## AlGe$_{8}$ (No. 12)
r²SCAN results
calculated VBM–CBM gap: 0.00 eV